{"formula": "monoclinic Lu₂LaYB₁₆", "sg": "Pm", "xc": "LDA", "remark": "doubtful: it includes the strain energy of another functional's geometry", "ΔE_mix vs. Pmc21 LuLaB₈ and Pmc21 LuYB₈ [meV/atom]": 2.321}